Simulation summary

Task: estimate the r2SCAN with spin–orbit coupling result for NbVMnNi9 (R3m).
Answer: magnetocrystalline anisotropy constant -0.16 MJ/m³ and magnetic anisotropy energy (MAE) -0.13 meV per magnetic atom

Task: estimate the r2SCAN with spin–orbit coupling result for MnNi6In (P4/mmm).
Answer: magnetocrystalline anisotropy constant -0.017 MJ/m³ and magnetic anisotropy energy (MAE) -0.0017 meV per magnetic atom